Zr3CN (R3m) | r2SCAN (remark: doubtful: the average over energy may be far from the value at the Fermi level itself, and can even change the other way) | density of states within about 0.4 eV of the Fermi energy: 0.508 states/eV per atom
In2La6CO (Fm-3m, #225), N substitutional on C (NC), 1 in 4 | r2SCAN | density of states within about 0.4 eV of the Fermi energy: 0.514 states/eV per atom
B11 TiAg (P4/nmm), Ni substituting for Ag, 6.25% Ni | r²SCAN+SOC | density of states within about 0.4 eV of the Fermi energy: 0.502 states/eV per atom
MoScCa2O6 (C2/m, #12), N substitutional on O (NO) (4-fold site), 16.7% N | PBEsol | density of states within about 0.4 eV of the Fermi energy: 0.000 states/eV per atom | net spin magnetic moment per cell: 0.000 Bohr magnetons | largest local magnetic moment (spin contribution): 0.000 Bohr magnetons
Pd12Se15Cl (Pm, #6) | HISS | density of states within about 0.4 eV of the Fermi energy: 0.338 states/eV per atom
AuPtTi6 (Pm-3, #200), neutral Ti antisite on the Au site (TiAu), 32-atom cell | HISS | density of states within about 0.4 eV of the Fermi energy: 0.764 states/eV per atom
Sn2In6AgAu7 (Pmm2, #25), Bi substitutional on Sn (BiSn) (next to 2 Ag and 5 Au), 1 in 4 | r2SCAN | density of states within about 0.4 eV of the Fermi energy: 0.316 states/eV per atom
AgLa3Mg2 (C2/m, #12) | HISS | density of states within about 0.4 eV of the Fermi energy: 0.818 states/eV per atom
Ga3In (P4mm, #99), Ge substitutional on In (GeIn), 1 in 8 | OFR2 | density of states within about 0.4 eV of the Fermi energy: 0.397 states/eV per atom
Hf5S6Te4 (P3m1), Se substituting for S (site 2 of 6), 1 in 18 | OFR2 (remark: doubtful: the average over energy may be far from the value at the Fermi level itself, and can even change the other way) | density of states within about 0.4 eV of the Fermi energy: 0.238 states/eV per atom
Ni7Ge4 (P-6m2, #187), neutral Ni monovacancy (VNi) (site 1 of 4), 33-atom cell | PBEsol | density of states within about 0.4 eV of the Fermi energy: 0.546 states/eV per atom
InAu4Sc5 (P4/mmm, #123) | r²SCAN+SOC | density of states within about 0.4 eV of the Fermi energy: 0.724 states/eV per atom
Ga2Zr5C3 (C2/m, #12), Al substitutional on Ga (AlGa), 1 in 6 | r²SCAN+D3(BJ)-ATM | density of states within about 0.4 eV of the Fermi energy: 0.297 states/eV per atom
Ga4InPSb4 (R3m, #160), neutral Ga self-interstitial (Ga_i), 30-atom cell | LDA | density of states within about 0.4 eV of the Fermi energy: 0.162 states/eV per atom
Ti12ZnGa3 (P4/mmm), Ge substituting for Ga (site 2 of 2), 1 in 6 | r2SCAN | density of states within about 0.4 eV of the Fermi energy: 1.074 states/eV per atom
Co3Ti5 (P4/mmm, #123), Ni substitutional on Co (NiCo) (13-fold site), 1 in 12 | SOGGA (remark: doubtful: the run may have ended in a false, metastable or unconverged electronic or spin state) | density of states within about 0.4 eV of the Fermi energy: 1.134 states/eV per atom | net spin magnetic moment per cell: 0.018 Bohr magnetons | largest local magnetic moment (spin contribution): 0.010 Bohr magnetons
HfGe2 (hafnium digermanide) (C2/c, #15), Ga substitutional on Ge (GaGe) (6-fold site), 1 in 20 | HSE06 | density of states within about 0.4 eV of the Fermi energy: 0.201 states/eV per atom
Sn7Ge2Si5 (R3m) | HSE06 | density of states within about 0.4 eV of the Fermi energy: 0.041 states/eV per atom
Al8Cu2Co3 (Cmmm, #65) | r²SCAN+rVV10 | density of states within about 0.4 eV of the Fermi energy: 0.350 states/eV per atom
Cu4Ti3Ge2 (P31m, #157), neutral Cu antisite on the Ti site (CuTi), 27-atom cell | AM05 | density of states within about 0.4 eV of the Fermi energy: 0.576 states/eV per atom
Pd3Zr (Pm-3m, #221), neutral Zr monovacancy (VZr), 32-atom cell | r2SCAN (remark: doubtful: the average over energy may be far from the value at the Fermi level itself, and can even change the other way) | density of states within about 0.4 eV of the Fermi energy: 0.202 states/eV per atom
Ga6S6TeSe2 (C2/m, #12) | rMS-RPBEl | density of states within about 0.4 eV of the Fermi energy: 0.208 states/eV per atom
Ba2Au3Cu (Fmmm) | HSE06 | density of states within about 0.4 eV of the Fermi energy: 0.327 states/eV per atom
ZrTaCSn (P-3m1, #164), B substitutional on C (BC) (next to 6 Zr), 1 in 8 | PBEsol | density of states within about 0.4 eV of the Fermi energy: 0.398 states/eV per atom